Computed values

[r2SCAN+rVV10] Pm-3m SrTiO3(100) on F-43m ZnSe(100), fit 2: interface separation energy = 1.13 J/m2, minimum interfacial distance = 1.92 Å, interface dipole potential step ΔV = -0.311 eV
[r2SCAN+rVV10] ZnRh2O4 (110)/InP (110) junction: interface separation energy = 2.44 J/m2, minimum interfacial distance = 2.17 Å, interface dipole potential step ΔV = 0.667 eV
[r2SCAN+rVV10] C2/m Zn2V2O7(021) on F-43m CdSe(110): interface separation energy = 0.705 J/m2, minimum interfacial distance = 2.26 Å, interface dipole potential step ΔV = 0.860 eV
[r2SCAN+rVV10] Pt (100)/LaZn (100) junction: interface separation energy = 4.82 J/m2, minimum interfacial distance = 2.44 Å, contact potential difference Φ(Pt) − Φ(LaZn) = 1.72 eV